Within HISS, a Si dangling bond (backed by three Si) near the interface of SiO2 on Si(001) under 1.5% biaxial tension (0.9 Å on the Si side of interface 2, EF − E_VBM(Si) = 0, against free H2 molecules) (remark: one site in one model; not checked against measurements) is found to have a formation energy from the H-passivated site (charge +1) of 1.27 eV, a formation energy from the H-passivated site (charge 0) of 1.17 eV and a formation energy from the H-passivated site (charge -1) of 2.37 eV.

threefold-coordinated Si atom bonded to two Si and one O, close to the interface of HfO2/SiO2 on Si(001) (0.6 Å into the Si from interface 1, the upper (001) face of Si against SiO2, Fermi level at the VBM of Si, against H2 molecules) was studied in r2SCAN meta-GGA (remark: one site in one model; not checked against measurements), where its formation energy from the H-passivated site (charge +1) equals 1.10 eV, its formation energy from the H-passivated site (charge 0) equals 1.22 eV and its formation energy from the H-passivated site (charge -1) equals 2.29 eV.